First-principles data

Crystal & System & Theory & Remark & Result \\
\hline
Ar–Sr pair (neutral atoms, isolated) & lowest electronic state found, relative to the separate atoms & scalar-relativistic LDA & not checked against measurements & interaction energy (2 Å apart) 3.998 eV; interaction energy (2.2 Å apart) 1.899 eV; interaction energy (2.4 Å apart) 0.911 eV; interaction energy (2.6 Å apart) 0.454 eV; interaction energy (2.8 Å apart) 0.237 eV; interaction energy (3 Å apart) 0.125 eV \\
Kr–Sn pair (neutral atoms, isolated) & lowest electronic state found, relative to the separate atoms & scalar-relativistic ωB97M-V & not checked against measurements & interaction energy (2.2 Å apart) 2.555 eV; interaction energy (2.4 Å apart) 1.161 eV; interaction energy (2.6 Å apart) 0.478 eV; interaction energy (2.8 Å apart) 0.152 eV; interaction energy (3 Å apart) 0.006 eV; interaction energy (3.25 Å apart) -0.057 eV \\
Y–Lu pair (neutral atoms, isolated) & lowest electronic state found, relative to the separate atoms & scalar-relativistic Hartree-Fock & not checked against measurements & interaction energy (0.8 Å apart) 569.4 eV; interaction energy (0.9 Å apart) 353.3 eV; interaction energy (1 Å apart) 224.7 eV; interaction energy (1.1 Å apart) 145.7 eV; interaction energy (1.2 Å apart) 96.20 eV; interaction energy (1.3 Å apart) 64.63 eV \\
Zn–Zr pair (neutral atoms, isolated) & lowest electronic state found, relative to the separate atoms & scalar-relativistic MP2 & not checked against measurements & interaction energy (0.4 Å apart) 3627.2 eV; interaction energy (0.45 Å apart) 2581.2 eV; interaction energy (0.5 Å apart) 1892.6 eV; interaction energy (0.6 Å apart) 1046.9 eV; interaction energy (0.7 Å apart) 570.7 eV; interaction energy (0.8 Å apart) 330.3 eV \\
O–Hg pair (neutral atoms, isolated) & lowest electronic state found, relative to the separate atoms & scalar-relativistic PBE0 & not checked against measurements & interaction energy (1.8 Å apart) 0.116 eV; interaction energy (2 Å apart) -0.303 eV \\
P–Cu pair (neutral atoms, isolated) & lowest electronic state found, relative to the separate atoms & scalar-relativistic LDA & not checked against measurements & interaction energy (0.2 Å apart) 8275.5 eV; interaction energy (0.25 Å apart) 5184.7 eV; interaction energy (0.3 Å apart) 3385.4 eV; interaction energy (0.35 Å apart) 2278.7 eV; interaction energy (0.4 Å apart) 1577.3 eV; interaction energy (0.45 Å apart) 1127.9 eV \\
B–Sc pair (neutral atoms, isolated) & lowest electronic state found, relative to the separate atoms & scalar-relativistic LDA & not checked against measurements & interaction energy (0.8 Å apart) 57.23 eV; interaction energy (0.9 Å apart) 31.98 eV; interaction energy (1 Å apart) 17.70 eV; interaction energy (1.1 Å apart) 9.756 eV; interaction energy (1.2 Å apart) 5.294 eV; interaction energy (1.3 Å apart) 2.536 eV \\
Li–Pd pair (neutral atoms, isolated) & lowest electronic state found, relative to the separate atoms & scalar-relativistic r²SCAN & not checked against measurements & interaction energy (1.4 Å apart) 2.360 eV; interaction energy (1.5 Å apart) 0.923 eV; interaction energy (1.6 Å apart) -0.049 eV; interaction energy (1.8 Å apart) -1.169 eV \\
Ta–Tl pair (neutral atoms, isolated) & lowest electronic state found, relative to the separate atoms & scalar-relativistic PBE0 & not checked against measurements & interaction energy (0.45 Å apart) 7785.6 eV; interaction energy (0.5 Å apart) 5443.3 eV; interaction energy (0.6 Å apart) 2785.5 eV; interaction energy (0.7 Å apart) 1542.4 eV; interaction energy (0.8 Å apart) 893.5 eV; interaction energy (0.9 Å apart) 536.1 eV \\
an isolated pair of neutral Ar and Xe atoms & lowest electronic state found, relative to the separate atoms & scalar-relativistic MP2 & the same calculation in r2SCAN missed its lab check on noble gases' repulsion below 80 eV & interaction energy (1.5 Å apart) 36.11 eV; interaction energy (1.6 Å apart) 27.27 eV; interaction energy (1.8 Å apart) 15.75 eV; interaction energy (2 Å apart) 8.924 eV; interaction energy (2.2 Å apart) 4.931 eV; interaction energy (2.4 Å apart) 2.649 eV \\
P–Pd pair (neutral atoms, isolated) & lowest electronic state found, relative to the separate atoms & scalar-relativistic PBE0 & not checked against measurements & interaction energy (2 Å apart) -2.060 eV \\
an isolated pair of neutral Cd atoms & lowest electronic state found, relative to the separate atoms & scalar-relativistic CCSD(T) & not checked against measurements & interaction energy (1.1 Å apart) 175.2 eV; interaction energy (1.2 Å apart) 116.6 eV; interaction energy (1.3 Å apart) 77.21 eV; interaction energy (1.4 Å apart) 50.78 eV; interaction energy (1.5 Å apart) 33.65 eV; interaction energy (1.6 Å apart) 22.30 eV \\
Xe–Pb pair (neutral atoms, isolated) & lowest electronic state found, relative to the separate atoms & scalar-relativistic r²SCAN & not checked against measurements; lacks spin-orbit coupling, which matters here & interaction energy (1.2 Å apart) 170.1 eV; interaction energy (1.3 Å apart) 115.6 eV; interaction energy (1.4 Å apart) 79.91 eV; interaction energy (1.5 Å apart) 55.99 eV; interaction energy (1.6 Å apart) 39.56 eV; interaction energy (1.8 Å apart) 19.95 eV \\
Ge–Pt pair (neutral atoms, isolated) & lowest electronic state found, relative to the separate atoms & scalar-relativistic LDA & not checked against measurements & interaction energy (0.35 Å apart) 8580.1 eV; interaction energy (0.4 Å apart) 5865.9 eV; interaction energy (0.45 Å apart) 4137.6 eV; interaction energy (0.5 Å apart) 2963.7 eV; interaction energy (0.6 Å apart) 1547.8 eV; interaction energy (0.7 Å apart) 857.4 eV \\
an isolated pair of neutral H and Sn atoms & lowest electronic state found, relative to the separate atoms & scalar-relativistic MP2 & not checked against measurements & interaction energy (0.05 Å apart) 9349.9 eV; interaction energy (0.07 Å apart) 5837.3 eV; interaction energy (0.1 Å apart) 3391.0 eV; interaction energy (0.125 Å apart) 2343.1 eV; interaction energy (0.15 Å apart) 1706.3 eV; interaction energy (0.2 Å apart) 1014.7 eV \\
Ca–As pair (neutral atoms, isolated) & lowest electronic state found, relative to the separate atoms & scalar-relativistic CCSD(T) & not checked against measurements & interaction energy (1.8 Å apart) 4.990 eV; interaction energy (2 Å apart) 1.940 eV; interaction energy (2.2 Å apart) 0.419 eV \\
an isolated pair of neutral Ag and Sb atoms & lowest electronic state found, relative to the separate atoms & scalar-relativistic PBE0 & not checked against measurements & interaction energy (0.35 Å apart) 9030.0 eV; interaction energy (0.4 Å apart) 6250.4 eV; interaction energy (0.45 Å apart) 4530.9 eV; interaction energy (0.5 Å apart) 3376.3 eV; interaction energy (0.6 Å apart) 1921.2 eV; interaction energy (0.7 Å apart) 1106.9 eV \\
Cs–Os pair (neutral atoms, isolated) & lowest electronic state found, relative to the separate atoms & scalar-relativistic PBE0 & not checked against measurements; lacks spin-orbit coupling, which matters here & interaction energy (1.2 Å apart) 135.9 eV; interaction energy (1.3 Å apart) 87.86 eV; interaction energy (1.4 Å apart) 56.61 eV; interaction energy (1.5 Å apart) 36.41 eV; interaction energy (1.6 Å apart) 22.91 eV; interaction energy (1.8 Å apart) 8.275 eV \\
As–Os pair (neutral atoms, isolated) & lowest electronic state found, relative to the separate atoms & scalar-relativistic CCSD(T) & not checked against measurements & interaction energy (0.6 Å apart) 1552.6 eV; interaction energy (0.7 Å apart) 858.8 eV; interaction energy (0.8 Å apart) 506.2 eV; interaction energy (0.9 Å apart) 310.7 eV \\
Li–Y pair (neutral atoms, isolated) & lowest electronic state found, relative to the separate atoms & scalar-relativistic r²SCAN & not checked against measurements & interaction energy (0.8 Å apart) 72.89 eV; interaction energy (0.9 Å apart) 48.83 eV; interaction energy (1 Å apart) 32.80 eV; interaction energy (1.1 Å apart) 21.98 eV; interaction energy (1.2 Å apart) 14.72 eV; interaction energy (1.3 Å apart) 9.909 eV \\
Na–K pair (neutral atoms, isolated) & lowest electronic state found, relative to the separate atoms & scalar-relativistic r²SCAN & not checked against measurements & interaction energy (1.5 Å apart) 10.13 eV; interaction energy (1.6 Å apart) 7.063 eV; interaction energy (1.8 Å apart) 3.567 eV; interaction energy (2 Å apart) 1.889 eV; interaction energy (2.2 Å apart) 0.997 eV; interaction energy (2.4 Å apart) 0.457 eV \\
F–Pb pair (neutral atoms, isolated) & lowest electronic state found, relative to the separate atoms & scalar-relativistic MP2 & not checked against measurements & interaction energy (0.35 Å apart) 3116.2 eV; interaction energy (0.4 Å apart) 2188.9 eV; interaction energy (0.45 Å apart) 1578.6 eV; interaction energy (0.5 Å apart) 1157.0 eV; interaction energy (0.6 Å apart) 645.9 eV; interaction energy (0.7 Å apart) 377.6 eV \\
Li–Tc pair (neutral atoms, isolated) & lowest electronic state found, relative to the separate atoms & scalar-relativistic ωB97M-V & not checked against measurements & interaction energy (1.4 Å apart) 4.029 eV; interaction energy (1.5 Å apart) 2.826 eV; interaction energy (1.6 Å apart) 1.929 eV; interaction energy (1.8 Å apart) 0.552 eV; interaction energy (2 Å apart) -0.386 eV; interaction energy (2.2 Å apart) -0.893 eV \\
Ne–Al pair (neutral atoms, isolated) & lowest electronic state found, relative to the separate atoms & scalar-relativistic ωB97M-V & not checked against measurements & interaction energy (0.1 Å apart) 9784.8 eV; interaction energy (0.15 Å apart) 5087.2 eV; interaction energy (0.2 Å apart) 3061.1 eV; interaction energy (0.25 Å apart) 1958.7 eV; interaction energy (0.3 Å apart) 1299.5 eV; interaction energy (0.35 Å apart) 892.4 eV \\
Cl–Nb pair (neutral atoms, isolated) & lowest electronic state found, relative to the separate atoms & scalar-relativistic PBE0 & not checked against measurements & interaction energy (0.6 Å apart) 742.0 eV; interaction energy (0.7 Å apart) 459.6 eV; interaction energy (0.8 Å apart) 292.5 eV; interaction energy (0.9 Å apart) 186.2 eV; interaction energy (1 Å apart) 118.1 eV; interaction energy (1.1 Å apart) 76.37 eV \\
Nb–Ta pair (neutral atoms, isolated) & lowest electronic state found, relative to the separate atoms & scalar-relativistic r²SCAN & not checked against measurements; lacks spin-orbit coupling, which matters here & interaction energy (1.8 Å apart) -1.480 eV; interaction energy (2 Å apart) -3.683 eV \\
Ne–Ag pair (neutral atoms, isolated) & lowest electronic state found, relative to the separate atoms & scalar-relativistic LDA & not checked against measurements & interaction energy (0.5 Å apart) 926.3 eV; interaction energy (0.6 Å apart) 516.0 eV; interaction energy (0.7 Å apart) 304.4 eV; interaction energy (0.8 Å apart) 187.7 eV; interaction energy (0.9 Å apart) 119.0 eV; interaction energy (1 Å apart) 76.53 eV \\
Cd–Re pair (neutral atoms, isolated) & lowest electronic state found, relative to the separate atoms & scalar-relativistic MP2 & not checked against measurements; lacks spin-orbit coupling, which matters here; less sure, as one determinant describes the pair poorly & interaction energy (2.4 Å apart) 1.187 eV \\
Cs–Bi pair (neutral atoms, isolated) & lowest electronic state found, relative to the separate atoms & scalar-relativistic ωB97M-V & not checked against measurements & interaction energy (0.4 Å apart) 9535.1 eV; interaction energy (0.45 Å apart) 6726.4 eV; interaction energy (0.5 Å apart) 4904.6 eV; interaction energy (0.6 Å apart) 2740.0 eV; interaction energy (0.7 Å apart) 1607.4 eV; interaction energy (0.8 Å apart) 995.8 eV \\
Ca–Sr pair (neutral atoms, isolated) & lowest electronic state found, relative to the separate atoms & scalar-relativistic ωB97M-V & not checked against measurements & interaction energy (1.2 Å apart) 69.28 eV; interaction energy (1.3 Å apart) 49.28 eV; interaction energy (1.4 Å apart) 35.59 eV; interaction energy (1.5 Å apart) 25.91 eV; interaction energy (1.6 Å apart) 19.10 eV; interaction energy (1.8 Å apart) 10.77 eV \\
an isolated pair of neutral Mn and Ru atoms & lowest electronic state found, relative to the separate atoms & scalar-relativistic CCSD(T) & not checked against measurements & interaction energy (0.8 Å apart) 297.9 eV; interaction energy (0.9 Å apart) 172.5 eV; interaction energy (1 Å apart) 101.6 eV; interaction energy (1.1 Å apart) 59.67 eV; interaction energy (1.2 Å apart) 34.32 eV; interaction energy (1.3 Å apart) 19.24 eV \\
Kr–Ru pair (neutral atoms, isolated) & lowest electronic state found, relative to the separate atoms & scalar-relativistic ωB97M-V & not checked against measurements & interaction energy (2.4 Å apart) 0.587 eV; interaction energy (2.6 Å apart) 0.323 eV; interaction energy (2.8 Å apart) 0.132 eV; interaction energy (3 Å apart) 0.045 eV; interaction energy (3.25 Å apart) 0.001 eV \\